First-principles data

CHfN₂Nb₂ in P3m1, [11̄00], [0001] shear strain component = +6.75% by optB88-vdW -> calculated electronic band gap 0.00 eV
hexagonal germanium dioxide by DFT-PBE -> calculated electronic band gap 2.84 eV [measured: band gap 6.6 eV (hexagonal, quartz type)]
SnZnS2 in P-6m2, at 1 GPa by HSE06@PBE -> calculated electronic band gap 0.88 eV
CdO₂Zn in R3m, +3% uniaxial deformation along [0001], cell otherwise fixed by DFT-PBE -> calculated electronic band gap 0.00 eV
Al6N3PAs2 in Cm, -1.5% uniaxial strain along [001] by DFT-PBEsol -> calculated electronic band gap 0.00 eV
Tl2SbBi in P4/mmm, -2% uniaxial strain along [001] by DFT-PBEsol -> calculated electronic band gap 0.00 eV
CaHfPd₁₀ in P6/mmm by revTPSS -> calculated electronic band gap 0.00 eV
Ni4GeSi3 in Amm2, +1.5% biaxial strain in the (001) plane by MS2 -> calculated electronic band gap 0.00 eV
MoS₈Sn₃ in R3̄m, -1.2% isotropic strain within the (112̄0) plane by r2SCAN+rVV10 (remark: doubtful: so small a gap may close between the k-points) -> calculated electronic band gap 0.05 eV
SiO2 in Ima2, +1.6% biaxial strain in the (001) plane by HSE06@PBE -> calculated electronic band gap 7.38 eV [measured: unstrained SiO2 (amorphous): band gap 8.9 eV (approximate)]
Mn₅Si₃ in P6₃/mcm, [112̄0] axis strained uniaxially by +1% by DFT-r2SCAN -> calculated electronic band gap 0.00 eV [measured: unstrained Mn5Si3 (P63/mcm): band gap 0 eV (metallic, no gap)]
Mo₂NbSe₈W in Pmm2, +0.75% isotropic strain within the (010) plane by GFN1-xTB (tight binding) -> calculated electronic band gap 0.00 eV
CoNiGeSi in P4mm, +3% biaxial strain in the (100) plane, other dimensions held by RPBE -> calculated electronic band gap 0.00 eV
GaAlAsSb in Pmm2 by DFT-HSE06 -> calculated electronic band gap 0.79 eV
HfN₅TaTi₃ in R3m by revPBE -> calculated electronic band gap 0.00 eV
La₃NbO₇ in Cmcm, [100] axis strained uniaxially by +2.4% by HSE06@PBE -> calculated electronic band gap 4.83 eV [measured: unstrained La3NbO7 (phase not stated): band gap 3.9 eV (powder)]
AuCu3-type In₃Sc in Pm3̄m by DFT (LDA) -> calculated electronic band gap 0.00 eV
RuNi in R-3m, +1.6% biaxial strain in the (0001) plane by PW91 -> calculated electronic band gap 0.00 eV
Br₄CdPb, sheet, +1% in-plane biaxial strain by DFT-PBE -> calculated electronic band gap 3.04 eV
HfN₂Zr in P4/mmm by DFT-PBEsol -> calculated electronic band gap 0.00 eV
KBiRu2O6 in P4/mmm by DFT-r2SCAN -> calculated electronic band gap 0.00 eV
LiRu3Si2 in P6/mmm by DFT-r2SCAN -> calculated electronic band gap 0.00 eV
GeHf₂O₆ in P3̄m1 by optB88-vdW -> calculated electronic band gap 2.18 eV
SbGaN2 in P3m1 by DFT-HSE06 -> calculated electronic band gap 0.37 eV